Computed values

## fluorinated (0001)-oriented alpha-phase Al2O3, fluorine areal density 10.2×10¹⁴ cm⁻², ligand transfer F* + Al(CH3)3 → CH3* + AlF(CH3)2, which hands CH3 to a top Al atom (originally bonded to 2 O and 2 F; already with 1 CH3 in place of as many F), surface unit cell of 1.37 nm²
rev-vdW-DF2//r²SCAN+rVV10 results
remark: not checked against measurements; the starting surface has a lower form
lowest bound-state energy found, referenced to the separated reactants: -2.11 eV

## a-In-Ga-O (cation ratio In:Ga = 3:1), In atom (bonded to 6 O; 3.61 Å from the defect) at interstitial H (charge -1; as a hydroxyl; nearest metals Ga at 2.3 Å, In at 2.4 Å, Ga at 2.6 Å, In at 2.6 Å and In at 3.4 Å)
r2SCAN results
remark: such values missed their lab check, which had only other elements; a learned potential made the glass; it may ionize in a larger cell; metals trap two of the electrons, and in HSE06 such forms are almost never as stable as charge +1; the sign means little, as η is near 1
nuclear quadrupole interaction constant C_Q(¹¹⁵In): 188 MHz
EFG tensor asymmetry: 0.95

## aqueous conversion of [Zr(C4H4O4)(OH)2(H2O)2] (octahedral, singlet, ligand bound by 2 carboxyl O) to [Zr(C4H5O4)(OH)3(H2O)3] (capped octahedral, singlet, ligand bound by 1 carboxyl O, protonated at carboxyl O), balanced by liquid water; ligand, in any protonation state: succinate
ωB97M-V/SMD//B3LYP-D4 with 12 explicit outer waters and a learned potential's vibrations results
remark: not checked against measurements; unsure by about 10 kJ/mol
ΔG°(25 °C): 23.0 kJ mol⁻¹

## Mo(CH2CHCHCH2)2(ads) → Mo(CH2CHCHCH2)(CH2CHCHCH)(ads) + H(ads) on the Mo(110) surface
r²SCAN+rVV10//rev-vdW-DF2 results
remark: the same calculation in rev-vdW-DF2 missed its lab check
activation energy from the adsorbed reactant: 0.63 eV

## Pca2₁ HfO2 with 6.25% In on cation sites, compensated by vacancies on 1.56% of O sites, polar-phase (001) in-plane lattice, ε_∥ = 0%, this phase in its lowest-energy epitaxial orientation, single quasirandom Hf30In2O63 supercell
LDA results
remark: not checked against measurements
minimum pseudocubic lattice parameter: 4.987 angstrom
length of the middle pseudocubic axis: 5.017 angstrom
longest edge of the pseudocubic cell: 5.184 angstrom

## interstitial H near the a-ZrO2/a-Al2O3 interface, site in a-ZrO2 at 4.2 Å from interface no. 2, bound to 1 O in the +1 state and to 2 Zr in the -2 state
HSE06 results
remark: one site in one model
total spin magnetic moment (q = -1): 0.00 μB
distance from the H atom to its nearest bonded neighbor, Zr, in the -1 charge state: 1.975 angstrom
intrinsic atomic orbital (IAO) partial charge of H in charge state -1: -0.27 e

## gaseous Ru(CO)(CNMe), name: carbonyl(methyl isocyanide)ruthenium
binary-encounter-Bethe (BEB) theory on G0W0 levels//ωB97X-D3(BJ) results
remark: not checked against measurements; a ground state's spin is unsure
maximum total electron ionization cross section σ_max: 18.6 Å²
electron energy at which the ionization cross section peaks: 73 eV

## H2C2O4-mediated scission of the In–O bond of the In2O3 cluster model In(OH)2(H2O)-OIn(OH)2(H2O) in water, plus 3 explicit H2O, etchant conc. 1 M, route beginning with attachment of the incoming group to the metal
ωB97M-V/SMD//B3LYP-D4 results
remark: this method missed its lab check; includes the metal's uptake of water; the metal may hold too few waters; forms with a further bridge, which can be much lower, were left out
Gibbs free energy of association of the separated reactants into the reactant complex at 25 °C: -110.7 kJ mol⁻¹
ΔG of TS1 for In-O bond formation at 25 °C with respect to the separate reactants: -90.4 kJ mol⁻¹
Gibbs energy of the In–O bond-forming transition state (TS2) at 25 °C measured from the reactants at infinite separation: -108.6 kJ mol⁻¹

## RuCp2 adsorbed on bare Cu(110), coverage 0.93 per nm², intact
r²SCAN+rVV10 results
remark: partly dissociated, with a bond stretched by over 18%
surface preparation energy (distortion to the adsorption geometry): 0.25 eV
molecular deformation energy on adsorption: 5.38 eV
ΔE_int of the deformed adsorbate and slab: -6.70 eV
E_ads,nl (nonlocal dispersion part of the adsorption energy): -1.01 eV

## p(2×2)-O/Ir(111) (0.25 ML, fcc hollow), O atom (bonded to C; O-C 1.14 Å; one of 4 alike) of intact adsorbed dicobalt hexacarbonyl tert-butylacetylene, areal coverage of 0.98 per square nanometer
RPBE ΔSCF on r²SCAN+rVV10 geometries results
remark: its lab check passed, but had no case like this; at best metastable, as a reacted form is lower; a charge-transfer final state, so the main line may lie higher
O 1s binding energy (referenced to the Fermi level, calibrated to one measured line): 532.81 eV

## third transition state in the aqueous cleavage of the Si-O bond of Si(OH)2-O in the ring Si(OH)2O(SiH2O)4 (a cluster model of SiO2) by HF2⁻ with NH4⁺, 3 further explicit waters, etchant at 1 mol/L, its parts already together, associative path; at this point: Si-O breaks
ωB97M-V/SMD//B3LYP-D4 results
Si–O(leaving group) Wiberg bond index: 0.23
central Si atomic charge (IAO): 1.93 e
IAO charge q(O) of the leaving atom: -0.89 e

## Si3N4 on the polar faces of Al0.25Ga0.75N, Ga atom (bonded to 3 N at 1.88 to 1.89 Å; 0.0 Å from the defect's centre; 1.1 Å into the Al0.25Ga0.75N from the interface at the metal face (0001) of Al0.25Ga0.75N) at a Ga dangling bond (backed by three N) (charge +1; 1.1 Å into the Al0.25Ga0.75N from the interface at the metal face (0001) of Al0.25Ga0.75N) in a stack
HSE06 ΔSCF results
remark: atoms' shifts narrowly missed their lab check; one small model of the interface
Ga 2p core-level shift (CLS) from the mean binding energy inside the Al0.25Ga0.75N in the absence of the defect: 1.31 eV

## 4H-SiC (space group P63mc), Mg on Si's site next to interstitial F, in its lowest form at each charge
r2SCAN results
remark: not checked against measurements
relaxation volume in charge state 0: 15.5 Å³
slope of the defect formation energy versus biaxial strain in the (001) plane (tensile positive) for charge state 0: -325 meV/%
dE_f/dε for uniaxial stress ∥ [100] (ε > 0 in tension, q = 0, min. over orientations): -152 meV/%
strain sensitivity of the defect formation energy under [100] uniaxial tensile stress, signed maximum over orientations (q = 0): -119 meV/%

## amorphous In-Ga-Zn oxide (In:Ga:Zn = 1:3:6), In atom (bonded to 5 O; 3.01 Å from the defect) at an O vacancy (charge 0; the missing O was bonded to 3 In and 1 Zn; nearest metals In at 2.0 Å, Zn at 2.4 Å, In at 2.5 Å, In at 2.5 Å and In at 3.0 Å)
r2SCAN results
remark: not checked against measurements; a learned potential made the glass; it may ionize in a larger cell; with the core hole its sign may differ
In 1s binding energy shift in the initial-state approximation, relative to the In mean in the pristine film: -0.27 eV
ΔE_B(In 1s, initial state) with respect to the same site in the defect-free cell: -0.20 eV

## As dangling bond (backed by two Ga and one As) with added NH2 near the interface of Al2O3 on As-terminated GaAs(001), 1.2 Å from interface 2 on the GaAs side, bottom As-terminated GaAs(001) surface in contact with Al2O3
HISS results
remark: one site in one model; the site was built around H, so may be tight; a lower structure may be missing; the passivant also bonds to other atoms; not checked against measurements
ΔE of passivation with N2 and H2 molecular references at E_F = E_midgap(GaAs), negative = exothermic: -0.45 eV
energy of passivation by NH3 with release of 1/2 H2 (exothermic if negative), Fermi level at mid-gap of GaAs: 0.78 eV

## Ca- and W-codoped o-HfO2 (Pca2₁), Ca at 3.12% and W at 3.12% of the cation sublattice, zero external stress, one Hf30CaWO64 SQS supercell, one domain, index 1 for the long axis and 3 for the polar axis, pointing along P relative to fluorite
r²SCAN+rVV10 results
clamped-ion piezoelectric coefficient e33: 0.62 C m⁻²
ionic contribution to the piezoelectric coefficient e33: -2.05 C m⁻²
clamped-ion elastic stiffness constant c33: 451 GPa

## NH2/H-terminated GaN(10-10) (one NH2 on each surface Ga, one H on each surface N), band of the free N-H stretch of hydrogen-bonded NH2 bonded to Ga (one mode per cell) at the reacting site after the step N-H* + HfCl4 → N-HfCl3* + HCl, 1.0 nm² supercell
r²SCAN+rVV10 results
remark: the product may have lower forms; rough for a hydrogen-bonded group
anharmonic frequency (Morse estimate): 3348 cm-1

## hexagonal La2O3, Hf_La–Zr_La center, minimum-energy configuration at every charge state
HSE06 results
remark: not checked against measurements
lowest eigenvalue of the elastic dipole tensor in charge state +2, with the Fermi level at the VBM (positive for lattice expansion): -17.2 eV
intermediate principal value of the elastic dipole tensor (positive = expansive) for charge state +2, Fermi level at the VBM: -10.6 eV
elastic dipole tensor, max. principal value (q = +2, E_F at VBM, > 0 for expansion): -1.1 eV

## Si-Si bond oxidation by CH3CO3H with HF in aqueous solution, Si(SiH3)2F-SiH3 cluster model of silicon, multi-step oxidation pathway, 3 extra explicit waters, 1 mol L⁻¹ pre-associated etchant
r²SCAN-D4/SMD//B3LYP-D4 results
remark: this method missed its lab check; the change with temperature is unreliable
log10 of the per-bond transition state theory rate in s⁻¹ at 80 °C with 1 M preformed etchant complex: 5.5

## gaseous Nb(NMe2)2, name: bis(dimethylamido)niobium
binary-encounter-Bethe (BEB) theory on G0W0 levels//ωB97X-D3(BJ) results
remark: not checked against measurements
Maxwell-averaged electron ionisation rate coefficient ⟨σv⟩ at T_e = 2 eV: 3e-15 m³/s
Maxwell-averaged electron ionisation rate coefficient ⟨σv⟩ at T_e = 3 eV: 1.3e-14 m³/s
Maxwell-averaged electron ionisation rate coefficient ⟨σv⟩ at T_e = 5 eV: 5.5e-14 m³/s
Maxwell-averaged electron ionisation rate coefficient ⟨σv⟩ at T_e = 10 eV: 2.1e-13 m³/s

## monoclinic HfO2, Si_Hf–W_Hf center, charge +2, atom: W with 7 O at 1.87 to 2.22 Å, part of the defect
PBEsol ΔSCF on r²SCAN geometries results
remark: such values missed their lab check, which had only other elements
W 4f core-level shift with respect to W_Hf in the +2 charge state: -0.33 eV

## reaction Al(CH3)2* + CuCl* → Al(CH3)2Cl* + Cu* on Al/Cu-terminated η2-CuAl(001) (axes b < c < a)
RPBE//rev-vdW-DF2 results
remark: this method puts whole depositions too far uphill
reaction energy at infinite separation of the adsorbed species: -0.01 eV

## amorphous Ga-Zn oxide (Ga:Zn = 2:1), O atom (bonded to 3 Ga; 3.20 Å from the defect) at an O vacancy holding one H (charge +1; as H on metal; the missing O was bonded to 2 Ga and 1 Zn; nearest metals Ga at 1.8 Å, Zn at 2.1 Å, Ga at 2.7 Å, Ga at 3.6 Å and Ga at 3.6 Å)
LAK on r²SCAN geometries results
remark: such values missed their lab check; a learned potential made the glass
nuclear quadrupole coupling constant C_Q of ¹⁷O: 4.83 MHz

## a-In-Ga-O (cation ratio In:Ga = 1:5), O atom (bonded to 3 Ga; 2.59 Å from the defect) at interstitial H (charge -1; as H on metal; nearest metals Ga at 1.9 Å, In at 1.9 Å, Ga at 3.0 Å, Ga at 3.2 Å and Ga at 3.5 Å)
LAK on r²SCAN geometries results
remark: such values missed their lab check; a learned potential made the glass; usually not the lowest form at this charge
nuclear quadrupole coupling constant C_Q of ¹⁷O: 5.31 MHz

## amorphous InGaZnO4 (cooled at 270 K/ps), O atom (bonded to 1 In, 1 Ga and 2 Zn; 2.81 Å from the defect) at two interstitial H from a split H2 (charge 0; as one H on metal and a hydroxyl; the metals nearest to either H are Zn at 1.7 Å, In at 2.1 Å, Zn at 2.5 Å, Zn at 2.5 Å and In at 2.7 Å)
r2SCAN results
remark: such values missed their lab check; a learned potential made the glass
nuclear quadrupole coupling constant C_Q of ¹⁷O: 5.58 MHz
EFG tensor asymmetry: 0.77

## reaction PtF6(g) + 6 CH3CH2I(g) + 3 H2(g) → Pt(s) + 6 C2H4(g) + 6 HF(g) + 6 HI(g)
CCSD(T) with measured sublimation enthalpies results
Δ_rH(298 K): -6.01 eV

## HfZrO4 (space group #7), Sr_Hf–V_O center, atomically ordered alloy, global-minimum geometry for each charge state q
DD-r²SCAN results
remark: not checked against measurements
(2-/1-) thermodynamic transition level above the valence band edge: 5.26 eV
dε(-1/-2)/dP, referenced to the VBM: 10 meV/GPa
shift per unit pressure of the (-1/-2) trap depth measured from the conduction band edge, E_C − E_T: 4 meV/GPa

## In_4 on clean TaC(100), minimum-energy surface-parallel geometry
r²SCAN+rVV10 results
shortest In-In bond length in the cluster: 3.20 angstrom
shortest interatomic distance to C in the surface: 2.40 angstrom
q_B(cluster): 0.45 e
cluster net spin magnetic moment from Hirshfeld analysis: 0.0 μB
adhesion energy from a single-point free-cluster reference at the supported geometry (positive if bound): 6.61 eV

## rutile SnO2 (space group #136), Cu_Sn defect, spin magnetic moments of 3 and 2 μB in charge states 0 and -1, respectively
HSE06 results
remark: the spin is unsure; such energies were too low in their lab check
vertical emission energy for radiative electron capture at charge state 0: 0.98 eV
vertical photoionization energy for hole emission from charge state 0: 1.88 eV

## (100)-oriented orthorhombic Hf0.5Zr0.5O2 on amorphous SiO2, Zr atom (bonded to 7 O at 2.05 to 2.45 Å; 2.4 Å from the defect's centre; 4.2 Å into the orthorhombic Hf0.5Zr0.5O2 from the interface) at an O vacancy (charge +2; 3.0 Å into the orthorhombic Hf0.5Zr0.5O2 from the interface) in a stack
PBEsol ΔSCF on HSE06 geometries results
remark: atoms' shifts narrowly missed their lab check; one small model of the interface; the alloy is an ordered stand-in
Zr 3d core-level shift from the average line within undefected orthorhombic-phase Hf0.5Zr0.5O2: 0.43 eV
initial-state contribution to the Zr 3d core-level shift, referenced to the mean line in defect-free orthorhombic Hf0.5Zr0.5O2: 0.49 eV
Zr 3d final-state shift relative to the mean line of the defect-free orthorhombic Hf0.5Zr0.5O2 interior: -0.06 eV

## atomic Al adsorbed on Al-terminated Ni2Al3(10-11)
optB88-vdW//rev-vdW-DF2 results
remark: the same calculation in rev-vdW-DF2 missed its lab check
formation energy relative to Al(s): -0.17 eV

## the aqueous cleavage of the Ga-O bond of Ga(OH)2(H2O)-OSi(OH)3 (a cluster model of a silicate of Ga) by H2O2 (keeping its O-O bond), 3 further explicit waters, etchant at 1 mol/L, a path on which the metal first binds the new group
PBE0-D3(BJ)/SMD//B3LYP-D4 results
remark: this method missed its lab check; the change with temperature is unreliable; the metal has fewer neighbors than in many solids, so may react far more easily than its film; the metal may hold too few waters; ωB97M-V's barriers on metals are below measured ones; forms with a further bridge, which can be much lower, were left out
log10 k (Eyring, per bond, k in s⁻¹, 80 °C, 1 M etchant): 4.9